{"compound": "NpMgKCl₆", "space_group": "P3̄1c, no. 163", "method": "r2SCAN+U", "occupied Cl 3p band center relative to the valence band maximum [eV]": -3.07}
{"compound": "Pt₃RuNi₂", "space_group": "Cmmm, no. 65", "method": "r²SCAN", "magnetization M [Bohr magnetons per atom]": 0.54}
{"compound": "RbCO", "space_group": "I4/mmm, no. 139", "method": "HSE06", "computed band gap [eV]": 3.51}
{"compound": "InAg₄Ca", "space_group": "F4̄3m, no. 216", "method": "r²SCAN", "reflectance at 450 nm [%]": 68, "reflectance at 550 nm [%]": 75, "reflectance at 633 nm [%]": 73, "reflectance at 650 nm [%]": 73}